Simulation summary

With RPBE + Boltzmann transport, we obtain for tetragonal Os₂Al₃ (I4/mmm) (remark: the same calculation in r2SCAN missed its lab check) a phonon-limited electrical resistivity along a at 373 K of 14.9 μΩ-cm, a ρ_c(373 K), phonon-limited of 64.9 μΩ-cm and a ρ_ph,avg at 373 K (average over directions) of 20.0 μΩ-cm.